Compound, Symmetry, Case, Functional, Result
hafnium tantalum silicide (HfTa3Si2), "Fmm2, #42", "(110)-oriented surface, 8.8 Å film", HSE06, work function φ 3.89 eV
Mg3Sc2Ru, P4/mmm, "Cd substituting for Mg (next to 12 Mg), 1 in 27", PBEsol, electronic density of states near the Fermi level (within about 0.4 eV) 0.462 states/eV per atom
thallium mercury selenide (Tl2Hg3Se4), "C2/c, #15", "neutral thallium vacancy, 36-atom cell, from the pure elements", PBEsol, defect formation energy 1.42 eV
Ta6NbMo, Cmmm, "neutral C interstitial, 32-atom cell", PBEsol, electronic density of states near the Fermi level (within about 0.4 eV) 1.060 states/eV per atom